| formula | space group | system | functional | remark | result |
|---|---|---|---|---|---|
| ZrSiC2 | P3m1 | - | GGA-PBEsol | - | hole mass (harmonic mean over directions) 0.802 m_e |
| Al4P2AsSb | R3m | - | GGA-PBEsol | doubtful: the gap is so narrow that the bands may be inverted | hole mass (harmonic mean over directions) 0.272 m_e |
| ordered Cd0.5Mg0.5BrI | Pmm2 | - | PBE+D3(BJ)+SOC | doubtful | hole mass (harmonic mean over directions) 0.770 m_e |
| lithium copper chloride LiCuCl2 | R-3m | - | PBE+D3 | - | hole mass (harmonic mean over directions) 2.087 m_e |
| potassium tantalum bismuth oxide K2TaBiO6 | Fm-3m | - | GGA-PBEsol | doubtful | hole mass (harmonic mean over directions) 1.396 m_e |
| cadmium zinc telluride CdZn2Te3 | P3m1 | uniaxial [1-100] strain of +2% | r²SCAN | - | hole mass (harmonic mean over directions) 0.241 m_e; energy relative to the unstrained cell 2.083 meV/atom; uniaxial stress, positive in tension 1.091 GPa |
| ordered W0.5Mo0.5SSe | P-6m2 | - | PBE+D3(BJ) | - | hole mass (harmonic mean over directions) 0.756 m_e; shear modulus (Hill average) 45.15 GPa; Young's modulus (Hill average) 108.3 GPa; elastic constant C11 218.2 GPa; elastic constant C12 46.21 GPa |
| Al2PAs | R3m | -1.5% uniaxial strain along [0001] | LDA | - | hole mass (harmonic mean over directions) 0.287 m_e; energy relative to the unstrained cell 2.150 meV/atom; uniaxial stress, positive in tension -2.166 GPa |
| lithium bismuth oxide LiBiO2 | P4mm | - | r²SCAN+D4 | - | hole mass (harmonic mean over directions) 0.741 m_e |
| AgHgAsS3 | Cc | -3% biaxial strain in the (001) plane | r²SCAN | - | hole mass (harmonic mean over directions) 1.000 m_e; energy relative to the unstrained cell 9.163 meV/atom; mean in-plane stress, positive in tension -2.095 GPa |
| ordered Sn0.75Ge0.25O2 | P2 | +2% strain along the [010] axis, no transverse cell relaxation | rSCAN | doubtful | hole mass (harmonic mean over directions) 2.616 m_e |
| ordered InCl0.75Br0.25 | P4/mmm | - | GGA-PBE | doubtful | hole mass (harmonic mean over directions) 0.197 m_e |